Relaxed structures from a DFT study of these cases:
- tris(cyclopentadienyl)lanthanum adsorbed on a full inhibitor layer of (dimethylamino)trimethylsilane (bound by SiMe3(NMe2) + H* → SiC3H9* + C2H7N; 2.8 per nm²) on amorphous SiO2 with 4.1 OH per nm²
- the reaction O-[C3H9Si]* + LaCp3 → O-La(C5H5)2* + [C3H9Si]C5H5 (LaCp3 = tris(cyclopentadienyl)lanthanum) at a full inhibitor layer of (dimethylamino)trimethylsilane (bound by SiMe3(NMe2) + H* → SiC3H9* + C2H7N; 2.8 per nm²) on amorphous SiO2 with 4.1 OH per nm²
- the reaction O-H* + LaCp3 → O-La(C5H5)2* + CpH (LaCp3 = tris(cyclopentadienyl)lanthanum) at a full inhibitor layer of (dimethylamino)trimethylsilane (bound by SiMe3(NMe2) + H* → SiC3H9* + C2H7N; 2.8 per nm²) on amorphous SiO2 with 4.1 OH per nm²
- tris(cyclopentadienyl)lanthanum adsorbed on a full inhibitor layer of (dimethylamino)trimethylsilane (bound by SiMe3(NMe2) + H* → SiC3H9* + C2H7N; 2.8 per nm²), less one molecule per cell, on amorphous SiO2 with 4.1 OH per nm²
- the reaction O-H* + LaCp3 → O-La(C5H5)2* + CpH (LaCp3 = tris(cyclopentadienyl)lanthanum) at a full inhibitor layer of (dimethylamino)trimethylsilane (bound by SiMe3(NMe2) + H* → SiC3H9* + C2H7N; 2.8 per nm²), less one molecule per cell, on amorphous SiO2 with 4.1 OH per nm²
- the reaction O-[C3H9Si]* + LaCp3 → O-La(C5H5)2* + [C3H9Si]C5H5 (LaCp3 = tris(cyclopentadienyl)lanthanum) at a full inhibitor layer of (dimethylamino)trimethylsilane (bound by SiMe3(NMe2) + H* → SiC3H9* + C2H7N; 2.8 per nm²), less one molecule per cell, on amorphous SiO2 with 4.1 OH per nm²

They can include metastable forms and reference structures, such as a clean host or a free molecule. Learned potentials proposed many of the starting structures, and made any amorphous part.

A slab (C12H44O60Si33), relaxed in r2SCAN+rVV10 with the first 34 atoms held:
149
Lattice="12.0481 0 0 -0.1842 12.0409 0 0 0 27.5" pbc="T T F"
H 6.495 8.504 6
H 1.397 2.37 6.221
H 5.891 4.253 6.189
H 11.44 11.547 6.235
O 0.269 11.591 6.618
O 0.771 2.226 6.933
O 8.161 3.645 7.092
H 10.633 4.226 7.212
Si 6.606 3.958 7.436
Si 6.571 8.685 7.449
Si 0.771 0.764 7.654
O 7.192 10.182 7.743
H 2.94 4.14 7.884
Si 9.444 3.98 8.027
O 5.941 2.668 8.148
O 7.549 7.546 8.092
O 5.076 8.57 8.086
O 2.237 0.405 8.21
O 6.488 5.182 8.481
O 9.145 0.083 8.704
O 11.695 0.874 8.784
O 9.067 5.368 8.81
O 3.884 10.753 8.875
O 9.703 2.679 8.951
Si 7.654 6.183 8.968
Si 7.948 10.878 9
Si 3.326 0.06 9.347
Si 10.2 1.178 9.301
Si 4.285 9.267 9.312
O 8.806 9.659 9.647
O 2.968 8.441 9.835
O 6.863 11.426 10.101
O 5.329 9.28 10.562
O 2.308 11.819 10.685
Si 3.008 4.298 9.329
O 3.023 5.895 9.455
O 4.472 1.162 9.663
Si 5.358 2.517 9.658
O 4.372 3.741 9.99
O 1.795 3.606 10.153
O 7.299 6.458 10.515
Si 2.856 7.018 10.572
O 6.545 2.644 10.762
O 10.333 1.096 10.909
Si 9.212 9.49 11.213
O 1.414 6.773 11.275
O 10.683 10.049 11.503
O 11.747 3.25 11.581
O 4.145 7.029 11.574
Si 1.315 3.315 11.678
O 9.022 7.971 11.704
Si 7.109 11.477 11.719
O 9.048 3.175 11.77
Si 10.454 2.354 11.94
Si 7.689 7.08 11.941
Si 4.982 8.394 11.912
Si 7.599 2.464 11.976
Si 2.001 0.297 12.127
O 7.891 0.88 12.075
O 8.199 10.371 12.097
O 1.998 1.93 12.215
O 0.308 11.864 12.376
O 6.423 7.963 12.523
O 1.727 4.573 12.648
Si 1.182 6.113 12.748
Si 11.392 10.657 12.824
O 5.907 11.214 12.776
O 4.004 9.234 12.881
O 8.006 5.956 13.04
O 2.751 11.596 13.227
O 10.691 1.846 13.446
O 7.057 2.873 13.449
O 11.727 6.096 13.353
O 0.23 9.41 13.355
O 1.94 7.204 13.701
Si 3.358 10.271 13.943
O 10.342 11.303 13.902
Si 1.136 8.489 14.336
Si 5.915 11.323 14.419
Si 10.197 0.753 14.531
Si 8.333 6.156 14.629
H 6.659 7.613 14.74
O 6.071 0.845 14.806
O 8.643 1.133 14.825
Si 7.246 1.948 14.785
H 4.145 3.047 14.78
H 4.86 4.666 14.764
O 9.717 6.999 14.756
Si 11.252 6.533 14.871
O 2.279 9.494 14.873
H 1.872 0.693 15.001
O 4.508 10.741 14.952
O 7.098 10.519 15.148
O 7.093 6.966 15.307
C 4.405 3.906 15.406
O 8.638 4.797 15.405
O 0.093 7.824 15.373
H 1.474 2.289 15.623
H 7.958 4.182 15.734
H 3.473 4.319 15.8
O 10.94 0.889 15.942
C 1.68 1.256 15.916
O 11.523 5.343 15.903
O 6.995 2.885 16.083
H -0.13 10.202 16.094
H 9.681 9.493 16.191
H 2.603 1.24 16.498
Si 0.242 0.52 16.833
Si 5.555 3.43 16.786
H 8.7 8.177 16.824
Si 7.404 10.266 16.782
C 8.93 9.234 16.939
H 5.678 8.498 16.997
C 0.189 10.715 17
H 1.214 10.406 17.217
H 4.727 1.143 17.289
H 6.421 5.708 17.253
H 8.807 0.324 17.352
H 10.222 3.09 17.436
H 1.549 3.676 17.408
H 7.067 0.561 17.512
C 5.931 9.412 17.539
Si 11.592 5.164 17.554
H 5.048 10.053 17.554
H 1.98 5.371 17.653
C 7.691 11.887 17.659
C 6.022 4.881 17.844
H 11.597 10.356 17.808
C 4.86 2.07 17.85
H 9.281 4.495 17.922
C 1.275 4.586 17.944
H 9.369 9.388 17.927
C 10.239 3.99 18.054
H 0.015 7.545 18.104
H 3.885 2.373 18.243
H 10.335 7.209 18.167
H 5.14 5.248 18.376
C 11.32 6.802 18.398
C 0.063 1.197 18.555
H 0.147 2.278 18.625
H 6.765 4.595 18.593
H 6.161 9.129 18.571
H 5.51 1.864 18.703
H 7.755 11.685 18.733
H 11.15 0.902 18.984
H 1.408 4.402 19.013
H 10.325 3.689 19.101
H 0.849 0.758 19.178
H 11.377 6.673 19.483

A slab (C27H59LaO60Si33), relaxed in r2SCAN+rVV10 with the first 34 atoms held:
180
Lattice="12.0481 0 0 -0.1842 12.0409 0 0 0 30" pbc="T T F"
H 6.495 8.504 6
H 1.397 2.37 6.221
H 5.891 4.253 6.189
H 11.44 11.547 6.236
O 0.269 11.591 6.618
O 0.771 2.226 6.933
O 8.161 3.645 7.092
H 10.633 4.226 7.212
Si 6.606 3.958 7.436
Si 6.571 8.685 7.449
Si 0.771 0.764 7.654
O 7.192 10.182 7.744
H 2.94 4.14 7.884
Si 9.444 3.98 8.027
O 5.941 2.668 8.148
O 7.549 7.546 8.092
O 5.076 8.57 8.086
O 2.237 0.405 8.21
O 6.488 5.182 8.481
O 9.145 0.083 8.704
O 11.695 0.874 8.784
O 9.067 5.368 8.81
O 3.884 10.753 8.875
O 9.703 2.679 8.951
Si 7.654 6.183 8.968
Si 7.948 10.878 9.001
Si 3.326 0.06 9.346
Si 10.2 1.178 9.301
Si 4.285 9.267 9.312
O 8.806 9.659 9.647
O 2.968 8.441 9.835
O 6.863 11.426 10.101
O 5.329 9.28 10.562
O 2.308 11.819 10.685
Si 3.012 4.308 9.331
O 2.998 5.902 9.483
O 4.471 1.168 9.666
Si 5.367 2.521 9.673
O 4.38 3.752 9.986
O 1.799 3.609 10.153
O 7.317 6.442 10.524
Si 2.817 7.029 10.598
O 6.531 2.649 10.813
O 10.346 1.098 10.906
Si 9.22 9.489 11.207
O 1.37 6.751 11.311
O 10.7 10.053 11.441
O 11.762 3.254 11.591
O 4.111 7.052 11.598
Si 1.328 3.326 11.678
O 9.034 7.971 11.705
Si 7.129 11.486 11.716
O 9.066 3.182 11.759
Si 10.466 2.354 11.938
Si 7.697 7.079 11.948
Si 4.983 8.402 11.913
Si 7.622 2.464 12.01
Si 2.02 0.33 12.116
O 7.928 0.881 12.056
O 8.213 10.373 12.096
O 2.044 1.961 12.221
O 0.304 11.95 12.312
O 6.43 7.972 12.499
O 1.739 4.576 12.662
Si 11.449 10.685 12.724
Si 1.178 6.107 12.813
O 5.925 11.246 12.776
O 4.046 9.271 12.893
O 8.006 5.986 13.085
O 0.409 9.489 13.144
O 2.766 11.625 13.207
O 10.707 1.837 13.442
O 7.181 2.844 13.522
H 4.259 4.561 13.592
O 11.81 5.992 13.625
O 1.959 7.261 13.664
O 10.406 11.254 13.839
Si 3.395 10.322 13.937
H 4.829 6.159 14.073
Si 1.182 8.582 14.229
H 5.862 4.738 14.285
C 4.837 5.103 14.345
Si 5.95 11.342 14.417
Si 10.281 0.69 14.503
Si 8.312 6.285 14.668
O 9.716 7.106 14.728
H 6.902 8.016 14.74
O 8.729 0.992 14.843
O 6.188 0.84 14.857
Si 7.385 1.941 14.89
O 2.331 9.513 14.857
Si 11.244 6.703 15.011
O 4.523 10.811 14.957
H 2.04 0.792 15.122
O 7.066 10.398 15.11
O 0.05 8.077 15.245
H 1.73 5.067 15.279
O 7.146 7.249 15.271
H 3.394 2.562 15.582
O 8.511 4.989 15.566
H 7.932 4.199 15.76
O 11.104 0.779 15.87
H 1.49 11.27 15.863
Si 4.072 4.834 16.014
H 2.316 6.572 16.003
C 1.835 0.286 16.065
C 2.338 5.487 16.079
O 7.262 2.827 16.204
H 0.842 3.252 16.188
H 9.626 9.269 16.223
H 4.955 2.509 16.334
C 3.989 3.013 16.381
O 11.394 5.902 16.405
H 5.216 6.752 16.645
H 2.736 0.362 16.675
Si 7.43 10.27 16.737
H 9.783 10.966 16.672
Si 0.343 0.982 16.895
C 9.256 10.04 16.902
H 1.864 5.199 17.015
H 7.721 0.634 17.119
C 0.523 2.8 17.129
H 3.484 2.793 17.318
C 4.966 5.929 17.33
H 5.361 9.066 17.31
H 6.048 0.009 17.406
H 11.631 3.267 17.41
H 7.112 5.225 17.508
H 6.755 7.991 17.505
H 9.135 7.525 17.556
H 11.854 8.943 17.571
C 6.405 9.01 17.631
C 6.935 11.878 17.553
H 9.534 4.038 17.7
H 1.299 8.037 17.743
H 9.665 1.396 17.758
H 1.264 3.044 17.892
H 9.516 9.76 17.925
C 6.182 5.448 18.021
Si 11.353 6.534 17.961
C 0.276 8.124 18.113
H 3.1 6.779 18.304
C 9.568 6.905 18.34
H -0.067 11.004 18.299
H 8.964 6.004 18.395
C 4.078 6.342 18.438
C 0.1 0.039 18.479
H 3.595 0.947 18.594
C 9.383 2.021 18.592
La 6.678 2.547 18.611
C 9.321 3.423 18.563
H 7.147 11.786 18.621
H 6.428 9.247 18.699
H 11.24 0.29 19.022
H 0.945 0.269 19.136
H 1.117 5.248 19.085
C 0.042 5.381 19.224
H 0.325 8.396 19.172
H 11.622 4.402 19.285
H 9.465 7.444 19.287
C 4.198 1.355 19.394
C 5.982 5.531 19.369
H 3.515 3.474 19.539
C 4.669 6.069 19.626
C 8.881 3.86 19.834
C 8.976 1.584 19.877
C 4.148 2.672 19.892
H 5.215 11.634 20.03
C 5.157 0.639 20.147
H 6.701 5.283 20.138
H 8.934 0.561 20.225
H 8.788 4.886 20.157
H 11.954 5.87 20.195
C 8.675 2.727 20.645
H 4.245 6.232 20.607
C 5.078 2.77 20.954
C 5.691 1.511 21.115
H 5.26 3.647 21.558
H 8.359 2.737 21.677
H 6.434 1.253 21.854

A slab (C19H45LaO60Si32), relaxed in r2SCAN+rVV10 with the first 34 atoms held:
157
Lattice="12.0481 0 0 -0.1842 12.0409 0 0 0 30" pbc="T T F"
H 6.495 8.504 6
H 1.397 2.37 6.221
H 5.891 4.253 6.189
H 11.44 11.547 6.236
O 0.269 11.591 6.618
O 0.771 2.226 6.933
O 8.161 3.645 7.092
H 10.633 4.226 7.212
Si 6.606 3.958 7.436
Si 6.571 8.685 7.449
Si 0.771 0.764 7.654
O 7.192 10.182 7.744
H 2.94 4.14 7.884
Si 9.444 3.98 8.027
O 5.941 2.668 8.148
O 7.549 7.546 8.092
O 5.076 8.57 8.086
O 2.237 0.405 8.21
O 6.488 5.182 8.481
O 9.145 0.083 8.704
O 11.695 0.874 8.784
O 9.067 5.368 8.81
O 3.884 10.753 8.875
O 9.703 2.679 8.951
Si 7.654 6.183 8.968
Si 7.948 10.878 9.001
Si 3.326 0.06 9.346
Si 10.2 1.178 9.301
Si 4.285 9.267 9.312
O 8.806 9.659 9.647
O 2.968 8.441 9.835
O 6.863 11.426 10.101
O 5.329 9.28 10.562
O 2.308 11.819 10.685
Si 2.991 4.31 9.335
O 2.984 5.903 9.498
O 4.471 1.167 9.666
Si 5.354 2.527 9.661
O 4.359 3.748 9.983
O 1.776 3.622 10.162
O 7.319 6.468 10.52
Si 2.833 7.037 10.61
O 6.536 2.685 10.771
O 10.353 1.104 10.903
Si 9.23 9.491 11.2
O 1.406 6.803 11.358
O 10.729 10.019 11.389
O 11.748 3.267 11.622
O 4.125 7.055 11.609
Si 1.314 3.338 11.692
O 9.036 7.983 11.722
Si 7.137 11.491 11.714
O 9.065 3.186 11.779
Si 10.462 2.348 11.948
Si 4.991 8.407 11.923
O 7.926 0.899 11.987
Si 7.611 2.476 11.967
Si 7.706 7.085 11.954
Si 2.018 0.331 12.118
O 8.236 10.391 12.089
O 2.02 1.96 12.213
O 0.317 11.903 12.313
O 6.425 7.945 12.529
O 1.733 4.586 12.674
Si 11.474 10.62 12.687
Si 1.19 6.119 12.83
O 5.957 11.266 12.809
O 4.033 9.287 12.884
O 8.056 5.949 13.031
O 0.42 9.412 13.112
O 2.759 11.661 13.244
O 10.711 1.771 13.429
O 7.091 2.82 13.462
O 11.762 6.077 13.517
O 1.956 7.205 13.789
O 10.397 11.163 13.778
Si 3.38 10.331 13.936
Si 1.169 8.566 14.268
Si 10.218 0.589 14.42
Si 5.941 11.36 14.45
O 8.644 0.879 14.647
Si 8.487 5.914 14.602
Si 7.371 1.894 14.788
O 6.12 0.866 14.905
H 1.301 2.194 14.944
O 9.707 6.966 14.861
O 2.292 9.556 14.858
H 6.457 6.731 14.951
Si 11.285 6.667 14.987
O 4.516 10.798 14.963
O 9.093 4.511 15.074
O 7.079 10.487 15.18
O -0.002 8.097 15.27
O 7.179 6.368 15.471
H 8.497 3.89 15.561
H 0.228 3.351 15.743
O 10.929 0.633 15.846
C 0.94 2.541 15.918
O 7.477 2.791 16.102
H 4.288 3.567 16.07
O 11.721 5.742 16.236
H 1.712 11.524 16.188
H 9.249 8.623 16.448
H 1.8 2.942 16.454
H 2.733 6.095 16.523
H 9.861 10.276 16.528
H 4.247 0.986 16.748
Si 0.134 1.125 16.803
H 2.241 7.774 16.79
Si 7.409 10.212 16.782
H 6.183 8.082 16.983
C 9.132 9.582 16.953
C 4.252 3.18 17.079
C 1.111 11.741 17.071
C 2.224 6.77 17.215
H 8.21 0.502 17.329
H 0.563 10.831 17.331
C 4.24 1.817 17.438
H 5.128 9.45 17.37
C 6.138 9.05 17.486
H 6.439 0.2 17.575
Si 0.502 6.176 17.628
C 7.27 11.853 17.721
H 7.528 6.1 17.841
H 9.676 4.52 17.868
H 11.565 8.432 17.928
H 1.799 11.968 17.889
H 9.37 9.44 18.01
H 2.812 6.806 18.137
H 10.629 2.338 18.277
La 6.748 2.852 18.251
H 1.199 3.883 18.327
C 4.223 3.947 18.267
H 4.216 5.025 18.323
C 11.359 1.54 18.421
C 11.603 7.512 18.512
C 8.926 4.569 18.648
C 7.789 5.408 18.63
H 6.321 8.876 18.55
H 10.578 7.192 18.719
H 10.829 0.652 18.779
C 0.635 4.708 18.757
H 7.445 11.676 18.787
C 4.2 1.74 18.851
H 11.703 4.345 19.067
H 0.011 1.855 19.196
H 4.164 0.829 19.435
C 4.186 3.055 19.364
H 0.032 7.737 19.47
H 1.164 5.028 19.66
C 8.884 3.804 19.837
C 7.05 5.169 19.812
H 6.133 5.664 20.098
H 9.622 3.083 20.159
H 4.147 3.334 20.408
C 7.722 4.176 20.555
H 7.419 3.788 21.519

A slab (C24H51LaO60Si32), relaxed in r2SCAN+rVV10 with the first 34 atoms held:
168
Lattice="12.0481 0 0 -0.1842 12.0409 0 0 0 30" pbc="T T F"
H 6.495 8.504 6
H 1.397 2.37 6.221
H 5.891 4.253 6.189
H 11.44 11.547 6.236
O 0.269 11.591 6.618
O 0.771 2.226 6.933
O 8.161 3.645 7.092
H 10.633 4.226 7.212
Si 6.606 3.958 7.436
Si 6.571 8.685 7.449
Si 0.771 0.764 7.654
O 7.192 10.182 7.744
H 2.94 4.14 7.884
Si 9.444 3.98 8.027
O 5.941 2.668 8.148
O 7.549 7.546 8.092
O 5.076 8.57 8.086
O 2.237 0.405 8.21
O 6.488 5.182 8.481
O 9.145 0.083 8.704
O 11.695 0.874 8.784
O 9.067 5.368 8.81
O 3.884 10.753 8.875
O 9.703 2.679 8.951
Si 7.654 6.183 8.968
Si 7.948 10.878 9.001
Si 3.326 0.06 9.346
Si 10.2 1.178 9.301
Si 4.285 9.267 9.312
O 8.806 9.659 9.647
O 2.968 8.441 9.835
O 6.863 11.426 10.101
O 5.329 9.28 10.562
O 2.308 11.819 10.685
Si 3.002 4.304 9.334
O 2.98 5.896 9.505
O 4.469 1.166 9.663
Si 5.358 2.52 9.662
O 4.374 3.75 9.985
O 1.791 3.598 10.15
O 7.288 6.449 10.516
Si 2.835 7.037 10.609
O 6.537 2.639 10.781
O 10.361 1.096 10.902
Si 9.222 9.476 11.204
O 1.408 6.819 11.361
O 10.713 9.996 11.465
O 11.746 3.29 11.593
O 4.128 7.056 11.606
O 9.064 3.183 11.729
Si 1.315 3.333 11.678
O 9.017 7.957 11.691
Si 7.13 11.476 11.718
Si 10.466 2.362 11.919
Si 7.676 7.083 11.937
Si 4.977 8.417 11.926
Si 7.626 2.457 11.967
Si 2.005 0.307 12.126
O 7.934 0.875 12.054
O 8.216 10.364 12.088
O 1.975 1.936 12.205
O 0.328 11.821 12.372
O 6.419 7.971 12.525
O 1.754 4.59 12.642
Si 1.223 6.124 12.831
Si 11.415 10.604 12.789
O 5.937 11.237 12.79
O 4.013 9.284 12.889
O 8 5.969 13.051
O 2.777 11.667 13.242
O 0.246 9.352 13.332
O 10.697 1.82 13.409
O 7.161 2.853 13.466
O 11.807 6.059 13.546
O 1.988 7.219 13.781
O 10.322 11.234 13.821
Si 3.385 10.34 13.947
Si 1.186 8.529 14.364
Si 5.958 11.339 14.437
Si 10.279 0.68 14.481
H 5.588 4.849 14.512
Si 8.379 6.24 14.614
H 4.313 3.64 14.682
O 9.735 7.141 14.663
O 6.173 0.856 14.839
Si 7.366 1.936 14.809
H 1.532 2.274 14.826
H 0.241 3.477 14.761
H 6.66 7.632 14.786
O 8.751 1.09 14.87
O 2.292 9.573 14.871
Si 11.243 6.674 14.967
O 4.532 10.797 14.962
O 7.11 10.48 15.144
C 4.891 4.397 15.222
O 7.149 7.009 15.334
C 0.9 2.928 15.435
O 8.794 4.906 15.417
O 0.153 7.912 15.457
H 4.202 5.174 15.556
H 8.149 4.216 15.691
O 11.215 0.717 15.777
H 1.558 3.644 15.929
H 9.69 9.602 16.007
O 7.187 2.927 16.073
O 11.335 5.704 16.266
H 2.141 5.756 16.254
H 10.591 5.089 16.354
Si 12.007 1.89 16.662
Si 5.766 3.656 16.693
H 4.426 1.569 16.823
H 8.924 8.249 16.845
Si 7.439 10.224 16.776
H 9.855 3.109 16.91
C 9.059 9.329 16.857
H 5.888 8.297 17.043
H 11.775 10.211 17.001
H 2.358 9.754 17.227
C 2.351 5.825 17.312
H 8.629 0.391 17.359
H 1.899 0.518 17.356
H 3.624 7.644 17.441
C 4.714 2.368 17.509
H 6.917 5.72 17.469
C 6.042 9.257 17.537
H 5.107 9.822 17.509
H 6.871 0.43 17.559
C 10.67 2.81 17.575
C 7.578 11.85 17.675
H 9.589 9.598 17.77
C 1.143 1.126 17.858
H 3.801 2.861 17.858
C 6.361 4.901 17.927
C 3.124 6.823 17.934
C 0.261 10.022 17.921
C 1.65 9.79 18.04
H 11.052 3.699 18.075
H 1.245 4.086 18.16
H 10.232 2.168 18.344
C 1.88 4.943 18.313
H 1.67 1.92 18.395
H 5.199 1.924 18.381
H 5.497 5.336 18.437
H 0.651 0.489 18.593
H 9.542 5.366 18.566
H 6.271 9.047 18.586
H 6.995 4.426 18.681
H 7.689 11.641 18.744
La 0.424 7.322 18.751
C 11.755 10.031 19.218
C 3.124 6.568 19.324
C 10.06 5.867 19.372
H 9.069 7.861 19.404
C 1.951 9.655 19.409
H 10.719 10.197 19.476
C 2.364 5.401 19.555
C 9.805 7.187 19.816
H 2.932 9.484 19.827
H 11.462 4.314 20.137
H 3.645 7.142 20.076
C 0.753 9.792 20.139
C 11.056 5.312 20.199
H 2.187 4.937 20.514
C 10.636 7.439 20.924
C 11.426 6.292 21.15
H 0.656 9.75 21.214
H 10.664 8.351 21.5
H 0.104 6.165 21.942

A slab (C24H51LaO60Si32), relaxed in r2SCAN+rVV10 with the first 34 atoms held:
168
Lattice="12.0481 0 0 -0.1842 12.0409 0 0 0 30" pbc="T T F"
H 6.495 8.504 6
H 1.397 2.37 6.221
H 5.891 4.253 6.189
H 11.44 11.547 6.236
O 0.269 11.591 6.618
O 0.771 2.226 6.933
O 8.161 3.645 7.092
H 10.633 4.226 7.212
Si 6.606 3.958 7.436
Si 6.571 8.685 7.449
Si 0.771 0.764 7.654
O 7.192 10.182 7.744
H 2.94 4.14 7.884
Si 9.444 3.98 8.027
O 5.941 2.668 8.148
O 7.549 7.546 8.092
O 5.076 8.57 8.086
O 2.237 0.405 8.21
O 6.488 5.182 8.481
O 9.145 0.083 8.704
O 11.695 0.874 8.784
O 9.067 5.368 8.81
O 3.884 10.753 8.875
O 9.703 2.679 8.951
Si 7.654 6.183 8.968
Si 7.948 10.878 9.001
Si 3.326 0.06 9.346
Si 10.2 1.178 9.301
Si 4.285 9.267 9.312
O 8.806 9.659 9.647
O 2.968 8.441 9.835
O 6.863 11.426 10.101
O 5.329 9.28 10.562
O 2.308 11.819 10.685
Si 3.005 4.306 9.335
O 2.975 5.898 9.504
O 4.467 1.169 9.664
Si 5.359 2.522 9.662
O 4.378 3.755 9.983
O 1.8 3.597 10.157
O 7.278 6.452 10.51
Si 2.831 7.037 10.61
O 6.538 2.644 10.78
O 10.353 1.092 10.903
Si 9.22 9.475 11.206
O 1.403 6.815 11.362
O 10.709 9.995 11.477
O 11.748 3.275 11.577
O 4.127 7.053 11.604
O 9.066 3.182 11.734
Si 1.314 3.329 11.681
O 9.011 7.954 11.688
Si 7.13 11.479 11.718
Si 10.466 2.357 11.921
Si 7.67 7.079 11.931
Si 4.976 8.414 11.923
Si 7.625 2.462 11.969
Si 2.006 0.307 12.127
O 7.929 0.88 12.052
O 8.217 10.367 12.09
O 1.987 1.939 12.219
O 0.316 11.852 12.353
O 6.418 7.971 12.523
O 1.721 4.587 12.657
Si 1.196 6.124 12.832
Si 11.423 10.624 12.786
O 5.939 11.239 12.792
O 4.017 9.276 12.892
O 7.974 5.945 13.032
O 2.761 11.636 13.237
O 0.3 9.394 13.306
O 10.709 1.83 13.415
O 7.157 2.861 13.466
O 11.77 6.086 13.533
O 1.966 7.208 13.787
O 10.348 11.25 13.839
Si 3.388 10.324 13.957
Si 1.185 8.535 14.355
Si 5.963 11.344 14.439
Si 10.276 0.699 14.493
H 0.95 2.697 14.6
H 4.401 3.315 14.639
H 5.371 4.792 14.594
Si 8.33 6.239 14.594
O 9.668 7.172 14.606
O 6.165 0.863 14.839
O 8.737 1.084 14.846
Si 7.363 1.941 14.807
H 6.604 7.623 14.753
Si 11.181 6.733 14.929
O 2.32 9.532 14.892
O 4.538 10.795 14.959
C 4.768 4.151 15.241
O 7.119 10.493 15.151
O 7.075 6.983 15.297
O 8.766 4.937 15.44
O 0.096 7.966 15.418
H 2.537 0.581 15.587
H 3.908 4.733 15.577
C 0.889 2.952 15.661
H 8.14 4.231 15.725
O 11.142 0.773 15.828
H 0.19 3.779 15.775
H 1.88 3.296 15.964
O 7.195 2.925 16.08
H 1.875 5.584 16.062
H 9.72 9.535 16.17
H 1.398 11.271 16.212
H 10.414 5.252 16.347
O 11.214 5.799 16.261
C 1.886 0.256 16.402
Si 0.438 1.406 16.582
Si 5.737 3.564 16.717
H 8.762 8.151 16.713
Si 7.432 10.221 16.785
H 3.248 7.732 16.889
C 8.972 9.202 16.893
H 4.649 1.35 17.011
H 5.737 8.413 17.021
C 2.21 5.77 17.071
H 2.479 0.245 17.319
H 6.676 5.772 17.343
H 8.824 0.278 17.38
H 11.692 10.226 17.355
H 7.076 0.502 17.535
C 2.924 6.906 17.507
C 5.974 9.343 17.542
H 5.08 9.972 17.548
C 4.841 2.223 17.636
C 7.708 11.833 17.676
C 6.241 4.92 17.867
H 9.398 9.294 17.892
H 2.248 9.81 17.885
H 3.878 2.621 17.971
H 1.454 3.993 18.175
C 1.997 4.925 18.179
H 10.306 4.252 18.343
C 0.064 9.927 18.305
C -0.022 1.592 18.369
H 5.353 5.281 18.395
H 5.391 1.905 18.525
H 11.17 2.248 18.529
H 6.957 4.561 18.611
H 8.889 6.518 18.644
H 6.206 9.082 18.579
C 1.432 9.714 18.585
La 0.296 7.106 18.692
H 7.771 11.624 18.748
H 11.778 0.605 18.771
C 3.153 6.764 18.891
H 0.816 1.971 18.959
C 10.436 4.983 19.129
C 2.573 5.548 19.311
C 9.689 6.177 19.287
H 3.698 7.456 19.514
C 11.383 9.699 19.494
H 10.317 9.81 19.627
C 1.543 9.352 19.945
C 11.347 4.89 20.196
H 2.592 5.149 20.316
H -0.001 4.086 20.366
C 10.134 6.811 20.463
H 2.459 9.145 20.476
C 0.249 9.341 20.505
H 9.75 7.733 20.872
C 11.177 6.032 21.014
H 0.004 9.118 21.533
H 11.713 6.243 21.929
